Crystal	Space group	System	Functional	Remark	Result
Pd-Ni-Sn compound PdNiSn₄	No. 166	-	DFT (r2SCAN)	-	lowest optical phonon at the zone centre (negative if imaginary) 62.61 cm⁻¹
GaInTeS₅	No. 1	-	hybrid DFT (HSE06)	-	formation energy -0.38 eV per atom
Cs₅HBr₂F₂	No. 12	-	SevenNet-l3i5 (machine-learned potential)	-	shear modulus (Hill average) 6.53 GPa; Young's modulus (Hill average) 16.55 GPa; highest zone-centre vibration of the computed cell 758.4 cm⁻¹; Poisson's ratio (Hill average) 0.268; longitudinal speed of sound in a polycrystal 2.381 km/s; transverse speed of sound in a polycrystal 1.341 km/s
Pb₄GeSn₃	No. 35	+2.4% [001] uniaxial strain	DFT (r2SCAN)	without LO-TO splitting	highest zone-center phonon 188 cm⁻¹
HfZrTi₂S₈ (hafnium zirconium titanium sulfide)	No. 156	-	DFT (r2SCAN)	doubtful: it includes the strain energy of another functional's geometry	formation energy -1.65 eV per atom
Zr-Pt-Ga compound ZrPt₂Ga	No. 194	-	HSEsol	-	volume 16.8 Å³ per atom
Zn₅S₃SeTe	No. 160	-	MACE-MPA-0 (machine-learned potential)	-	volume 22.6 Å³ per atom
Ga₃PAsSb	No. 8	keeping the Al₃PAsSb lattice	CAM-B3LYP	-	calculated smallest direct gap 3.459 eV
AlInCu₂TeSe₃	No. 1	-	DFT (r2SCAN)	-	calculated smallest direct gap 0.696 eV
NiPt3	R-3m	-	hybrid DFT (HSE06)	-	calculated band gap 0.00 eV
NbTaAsP	No. 44	-	HISS	-	calculated band gap 0.00 eV
Y-Rh-Pd-Zn compound YRhPdZn	No. 216	-	OFR2	-	volume 16.7 Å³ per atom
SnCu₂GeP₄	No. 82	-	hybrid DFT (HSE06)	-	calculated band gap 0.00 eV
Ti₃VC₄ (titanium vanadium carbide)	No. 221	-	RPA@r²SCAN	-	energy of mixing from TiC and VC in the Fm-3m structure 3.581 meV/atom
Hf₂GaN (hafnium gallium nitride)	No. 194	+1% [11̄00] uniaxial strain	DFT-LDA	-	density of states within about 0.2 eV of the Fermi level 0.303 states/eV per atom
Hf-Fe-Pd compound HfFe₂Pd₉	No. 164	-	DFT (PBEsol)	not the ground state	density of states within about 0.4 eV of the Fermi level 0.860 states/eV per atom; spin polarisation near the Fermi level -37.63 %; shear modulus (Hill average) 77.88 GPa; Young's modulus (Hill average) 206.6 GPa; highest zone-centre vibration of the computed cell 235.7 cm⁻¹; largest spin moment on one atom 3.402 μB
Ca₃Mg₂Cu₂As₄ (calcium magnesium copper arsenide)	No. 164	keeping the Sr₃Mg₂Cu₂As₄ lattice	WC	doubtful: the gap is so narrow that the bands may be crossed or inverted	calculated band gap 0.07 eV
Rb2KInI2Br2	P2/m	-	hybrid DFT (HSE06)	-	density 3.458 g/cm³; mean distance to the nearest neighbour 3.507 Å; lattice constant a 8.664 Å; lattice constant b 5.000 Å; lattice constant c 8.684 Å; β of the conventional cell 109.5 °
ScTe (scandium telluride)	No. 194	pressurized to 3 GPa	DFT (PBEsol)	without LO-TO splitting	highest zone-center phonon 249 cm⁻¹
Pd-In-Au-Sn compound PdInAu₂Sn₂	No. 160	-	hybrid DFT (HSE06)	-	density of states within about 0.2 eV of the Fermi level 0.342 states/eV per atom
B2PAs	Pmc21	+2.4% biaxial strain in the (001) plane, other dimensions held	PET-OMat-S (machine-learned potential)	-	lowest optical phonon at the zone centre (negative if imaginary) 140.0 cm⁻¹
PdRb₂Cl₃Br	No. 38	-	DFT (r2SCAN)	doubtful	hole mass (harmonic mean over directions) 4.079 m_e
CsZnP	P63/mmc	-	DFT (r2SCAN)	-	electron effective mass 0.37 electron masses
Mn₂IrB₂ (manganese iridium boride)	No. 65	-	hybrid DFT (HSE06)	-	density of states within about 0.2 eV of the Fermi level 0.218 states/eV per atom; spin polarisation near the Fermi level 43.62 %; largest spin moment on one atom 3.741 μB